Simulation summary

[a mean-field microkinetic model on optB88-vdW//rev-vdW-DF2 (worse than guessing on published processes)] Ir(Me-amd)(CO)2-based thermal ALD of iridium on iridium (111) with SiH(CH3)3 as the second reactant, doses: 10 Pa for 2 s then 100 Pa for 10 s, with 5 s purges, Me-amd: N,N'-dimethylacetamidinate (remark: this model missed its lab check; the model has no sink for the precursor's carbon, so any that stays limits growth; no growth of Ir, with solid C favoured; that may be false, as this functional puts deposition too far uphill): net Ir GPC at 100 °C = 0.069 atoms/nm²